Calculated properties

am-Al$_2$O$_3$ with a surface OH concentration of 7.2 per nm², C atom (bonded to H, C and N; 1.0 Å above the adsorbate-free surface's top heavy atom) of intact adsorbed imidazole, coverage = 0.90/nm2 | PBEsol ΔSCF on r2SCAN+rVV10 geometries (remark: one small patch, and a learned potential made the glass; the surface is metastable, as it has a lower form) | core-level C 1s binding energy (from the vacuum level of the adsorbate-free surface, calibrated to one measured line) 291.45 eV
ZrO$_2$(-111) (monoclinic, hydroxylated, bridging OH at 4.5 nm⁻²), C atom (bonded to 3 H and C; one of 2 alike) of intact adsorbed acetylacetone (enol), coverage = 0.75/nm2 | HSE06 ΔSCF on r2SCAN+rVV10 geometries (remark: its lab check passed, but had no case like this; at best metastable, as a reacted form is lower; a bond of the surface opens) | core-level C 1s binding energy (from the vacuum level of the adsorbate-free surface, calibrated to one measured line) 289.79 eV
am-SiO$_2$ with a surface OH concentration of 4.1 per nm², C atom (in a molecule with no bond to the surface; bonded to H and 2 N) of intact adsorbed imidazole, coverage = 0.69/nm2 | PBEsol ΔSCF on r2SCAN+rVV10 geometries (remark: its lab check passed, but had no case like this; one small patch, and a learned potential made the glass; the surface is metastable, as it has a lower form) | core-level C 1s binding energy (from the vacuum level of the adsorbate-free surface, calibrated to one measured line) 291.79 eV
β-Si3N4(0001) with 6.0 NH2 and 6.0 NH per nm², C atom (in C2H7GaN; bonded to 2 H, C and Ga) of the adsorbed product of the step N-GaEt2* + NH3 → N-GaEt(NH2)* + C2H6 (earlier: GaEt3 binds at N-H and loses Et as C2H6), coverage 0.67 per nm² | r2SCAN ΔSCF on r2SCAN+rVV10 geometries (remark: its lab check passed, but had no case like this; the product may have lower forms) | core-level C 1s binding energy (from the vacuum level of the adsorbate-free surface, calibrated to one measured line) 287.95 eV
hydroxylated anatase TiO$_2$ (001) facet with 4.7 singly coordinated OH groups per nm², C atom (in C2H5S; bonded to 2 H, C and S) of the adsorbed product of the step OH* + EtSH → SEt* + H2O, coverage = 0.78/nm2 | PBEsol ΔSCF on r2SCAN+rVV10 geometries (remark: its lab check passed, but had no case like this; the real surface's full reconstruction is left out; the product may have lower forms) | core-level C 1s binding energy (from the vacuum level of the adsorbate-free surface, calibrated to one measured line) 290.34 eV
H–Si(111) (one Si–H bond per top-layer atom), C atom (in C3H9Si; bonded to 3 H and Si; one of 3 alike) of the adsorbed product of the step Si-H* + SiMe3(NMe2) → Si-SiMe3* + HNMe2, coverage = 0.87/nm2 | HSE06 ΔSCF on r2SCAN+rVV10 geometries (remark: its lab check passed, but had no case like this; the product may have lower forms) | core-level C 1s binding energy (from the vacuum level of the adsorbate-free surface, calibrated to one measured line) 288.73 eV
bare TiN (100) substrate, C atom (in C5H5; bonded to H and 2 C, and to Ti of the surface; one of 2 alike) of the adsorbed product of the step RuCp2 → Ru(C5H5)* + C5H5*, coverage = 0.86/nm2 | RPBE ΔSCF on r2SCAN+rVV10 geometries (remark: its lab check passed, but had no case like this; the product may have lower forms) | core-level C 1s binding energy (from the Fermi level, calibrated to one measured line) 284.36 eV
bare AlN (10-10) substrate, C atom (in C2H6N; bonded to 3 H and N; C-N 1.44 Å) of the adsorbed product of the step Hf(NMe2)4 → Hf(NMe2)3* + NMe2*, coverage = 1.08/nm2 | HSE06 ΔSCF on r2SCAN+rVV10 geometries (remark: its lab check passed, but had no case like this; the product may have lower forms) | core-level C 1s binding energy (from the vacuum level of the adsorbate-free surface, calibrated to one measured line) 290.45 eV
am-InGaZnO$_4$ with a surface OH concentration of 6.9 per nm², C atom (bonded to 3 H and C; one of 4 alike) of intact adsorbed Si(OEt)4, coverage = 0.86/nm2 | r2SCAN ΔSCF on r2SCAN+rVV10 geometries (remark: its lab check passed, but had no case like this; one small patch, and a learned potential made the glass; the surface is metastable, as it has a lower form; partly dissociated, with a bond stretched by over 18%; a bond of the surface opens) | core-level C 1s binding energy (from the vacuum level of the adsorbate-free surface, calibrated to one measured line) 289.44 eV
Ru(0001)-p(2×2)-O (θ = 1/4, hcp sites), C atom (bonded to H and 2 C, and to Ru of the surface; C-C 1.42 to 1.46 Å, C-surface Ru 2.36 Å) of intact adsorbed thiophene, coverage = 0.99/nm2 | r2SCAN ΔSCF on r2SCAN+rVV10 geometries (remark: its lab check passed, but had no case like this; partly dissociated, with a bond stretched by over 18%; a bond of the surface opens) | core-level C 1s binding energy (from the Fermi level, calibrated to one measured line) 284.43 eV
gaseous bis(1-dimethylamino-2-propoxo)nickel (Ni(dmap)2), C atom (bonded to 3 H and C; one of 2 alike), isolated gas-phase molecule | PBEsol ΔSCF on r2SCAN+rVV10 geometries (remark: its lab check passed, but lacked some of these elements) | core-level C 1s binding energy (from the vacuum level, calibrated to one measured line) 289.92 eV | core-level C 1s binding-energy shift (relative to C bonded to 4 H in gaseous CH4) -0.92 eV
bare monoclinic HfO2(-111), C atom (bonded to 3 H and C; one of 4 alike) of intact adsorbed Hf(NEtMe)4, coverage 0.76 per nm² | r2SCAN ΔSCF on r2SCAN+rVV10 geometries (remark: its lab check passed, but had no case like this) | core-level C 1s binding energy (from the vacuum level of the adsorbate-free surface, calibrated to one measured line) 289.90 eV
Mo(110) slab with a p(2×1) array of O adatoms in threefold-coordinated hollows (½ monolayer), C atom (in C2H5Zn; bonded to 3 H and C) of reacted ZnEt2 (split into C2H5Zn (on Mo) and C2H5 (on Mo)), coverage = 0.89/nm2 | PBEsol ΔSCF on r2SCAN+rVV10 geometries (remark: its lab check passed, but had no case like this; other products may be lower) | core-level C 1s binding energy (from the Fermi level, calibrated to one measured line) 284.25 eV
bare C54-TiSi2(001), C atom (bonded to 2 O and C, and to Si of the surface) of intact adsorbed acetic acid, coverage 0.64 per nm² | r2SCAN ΔSCF on r2SCAN+rVV10 geometries (remark: its lab check passed, but had no case like this; the thin slab distorts; the surface is metastable, as it has a lower form) | core-level C 1s binding energy (from the Fermi level, calibrated to one measured line) 287.28 eV
adsorbate-free CoSi$_2$(111) cut to expose an intact Si-Co-Si sandwich layer, C atom (in C2H5; bonded to 2 H and C, and to Si of the surface) of reacted GaEt3 (split into C4H10Ga (on Co and Si) and C2H5 (on Si)), coverage = 0.91/nm2 | RPBE ΔSCF on r2SCAN+rVV10 geometries (remark: its lab check passed, but had no case like this; other products may be lower) | core-level C 1s binding energy (from the Fermi level, calibrated to one measured line) 283.37 eV
bare Cu(111) surface, C atom (in C2H6N; bonded to 3 H and N; one of 2 alike) of the adsorbed product of the step SiMe3(NMe2) → SiMe3* + NMe2*, coverage = 1.14/nm2 | RPBE ΔSCF on r2SCAN+rVV10 geometries (remark: its lab check passed, but had no case like this; the product may have lower forms) | core-level C 1s binding energy (from the Fermi level, calibrated to one measured line) 284.94 eV